Task: estimate the HSE06 result for V_O near the a-SiO2/a-InGaZnO4 interface, model 2 (distance to interface 2 = 1.8 Å, in a-SiO2, nearest neighbors 1 × In, 1 × Si) (remark: one site in one model; shallow levels aren't counted).
Answer: charge state stable throughout the band gap of amorphous InGaZnO4 2 e